DFT results

| Compound | Space group | System | Method | Remark | Result |
|---|---|---|---|---|---|
| IrPtGe2 | Pmc2_1, orthorhombic | - | PBEsol | - | density of states within about 0.2 eV of the Fermi level 0.158 states/eV per atom |
| Mg6LaCu | Amm2 | at 1.5 GPa | PW91 | - | density of states at the Fermi level 0.380 states/eV per atom |
| ordered SrZr0.5Ti0.5O3 | Pmm2, orthorhombic | - | mBJ | - | calculated smallest direct gap 3.439 eV |
| SrMgOTe | Cmcm | - | PBE | - | volume 23.5 Å³ per atom |
| Cr4TiC5 | R-3m, rhombohedral | - | PBEsol | - | formation energy -0.13 eV per atom |
| ZnCa2Ge3H2 | Pm, monoclinic | +1.6% isotropic strain within the (100) plane | PBEsol | - | density of states within about 0.2 eV of the Fermi level 0.044 states/eV per atom; energy relative to the unstrained cell 4.125 meV/atom; mean in-plane stress, positive in tension 2.262 GPa |
| TaCrN2 | R-3m, rhombohedral | - | LDA | - | magnetic moment 0.44 μB per atom |
| CuRu | Pm-3m | - | PBE | - | density of states within about 0.2 eV of the Fermi level 1.297 states/eV per atom; mean Fermi velocity 3.687 10⁵ m/s; shear modulus (Hill average) 62.62 GPa; Young's modulus (Hill average) 171.2 GPa; elastic constant C11 227.2 GPa; elastic constant C12 209.3 GPa |
| WSSe | - | ultrathin sheet, biaxial in-plane strain ε = -1.5% | Stillinger-Weber (force field) | without LO-TO splitting | highest zone-center phonon 482 cm⁻¹ |
| Cs3BrI2 | I4/mmm, tetragonal | -1.5% isotropic strain within the (001) plane | SevenNet-l3i5 (machine-learned potential) | - | energy relative to the unstrained cell 1.720 meV/atom; mean in-plane stress, positive in tension -0.336 GPa |
| ZrNbN2 | P3m1, trigonal | [0001]–[1-100] shear strain: +2.25% | PBEsol | - | mean distance to the nearest neighbour 2.034 Å; shortest distance from N to its first shell of neighbours 1.987 Å; longest distance from N to its first shell of neighbours 2.136 Å |
| AlGa2As3 | P3m1, trigonal | -0.8% isotropic strain within the (10-10) plane | GFN1-xTB (tight binding) | without LO-TO splitting | highest zone-center phonon 335 cm⁻¹ |